formula & system & method & remark & result \\
\hline
bare Ru(0001) slab & reaction Cu(hfac)2 → Cu(hfac)* + hfac* (Cu(hfac)2 = bis(hexafluoroacetylacetonato)copper) at a full inhibitor layer of aniline (bound by aniline → C6H6N* + ½ H2; 1.9 per nm²), less one molecule per cell,, in-plane cell area 1.57 nm² & optB88-vdW//r2SCAN+rVV10 & not checked against measurements & reaction energy (from the separated reactants to the adsorbed products) -3.98 eV \\
bare Mo(110) slab & reaction C7H15F3NSi* → CH2* + C6H13F3NSi* at a full inhibitor layer of (dimethylamino)dimethyl(3,3,3-trifluoropropyl)silane (bound by SiMe2(C2H4CF3)(NMe2) → SiC7H15NF3* + ½ H2; 2.0 per nm²), in-plane cell area 1.54 nm² & RPBE//r2SCAN+rVV10 & r2SCAN+rVV10 missed its lab check on layers' densities and losses; the products may lie far above their lowest places; the reference surface relaxed to a lower form & reaction energy (to the adsorbed products) 0.23 eV \\
2×1-reconstructed Si(100) with both atoms of each dimer terminated by one H apiece & reaction Si-H* + Hf(OiPr)4 → Si-OiPr* + HfH(OiPr)3 (Hf(OiPr)4 = tetraisopropoxohafnium), in-plane cell area 2.36 nm² & optB88-vdW//r2SCAN+rVV10 & not checked against measurements & reaction energy (from the separated reactants to the adsorbed products) -0.68 eV; reaction energy (from the separated reactants to the separated products) 0.56 eV; desorption energy of the gaseous product 1.24 eV \\
hydroxylated (0001) surface of wurtzite ZnO with 5.6 bridging OH groups per nm² & reaction HfCl4 → HfCl3* + Cl* at a full inhibitor layer of butanethiol (bound by BuSH + OH* → C4H9S* + H2O; 5.5 per nm²), in-plane cell area 1.44 nm² & optB88-vdW//r2SCAN+rVV10 & not checked against measurements; in the adsorbed product the ligand only bridges to the surface; other bonds change too; the polar slab has an unscreened field & reaction energy (from the separated reactants to the adsorbed products) 1.79 eV \\